Computed values

According to r2SCAN+rVV10, CH₄/a-HfO₂ with 6.7 surface OH groups per nm² (undissociated, 0.84 molecules/nm²) (remark: one small patch, and a learned potential made the glass) has a closest nonbonded contact between adsorbate H and surface Hf of 3.16 angstrom and a largest change in C–H bond distance upon adsorption of 0.004 angstrom.